Simulation summary

crystal	symmetry	system	functional	remark	surface energy [J/m²]
TiAgAl2	P4mm	(110) surface, 6.3 Å film	MS-B86bl	doubtful: it includes the strain energy of another functional's geometry	1.29
Pd5Au4Bi(110) slab	P4/mmm, #123	7.1 Å film	r2SCAN+SOC	doubtful: it includes the strain energy of another functional's geometry	1.01
Sr2AgAl(100) slab	P21/m, #11	11.9 Å film	LDA	doubtful: it includes the strain energy of another functional's geometry	0.70
BeHg5Te6(010) slab	Cm, #8	13.5 Å film	LDA	doubtful: it includes the strain energy of another functional's geometry	0.30